Simulation summary

- O vacancy near the interface between amorphous Al2O3 and bixbyite In2O3(001), Al2O3 on top, 0.0 Å away from interface 1, within the bixbyite In2O3: HSE06 (remark: one site in one model; one charge is only metastable; this method missed its lab check) transition level above valence band of bixbyite In2O3 (+2/+1) 2.65 eV